HSE06 hybrid DFT predicts that a P-site vacancy close to the Al2O3/InP(001) interface (In-terminated substrate) (2.0 Å into the InP from interface 1, the upper cation-terminated (001) face of InP against Al2O3, site bonded to 4 In) (remark: one site in one model; a metastable level; this method missed its lab check) has a vertical charge transition level above the InP VBM (charge +3 → +2) of 1.23 eV, an E(q = +2, geometry of q = +3) − E(q = +2, relaxed geometry) of 0.65 eV, a vertical charge transition level above the InP VBM (charge +2 → +3) of -0.09 eV, an E(q = +3, geometry of q = +2) − E(q = +3, relaxed geometry) of 0.67 eV and a configuration coordinate displacement ΔQ for the +3/+2 transition of 8.7 amu^½ Å.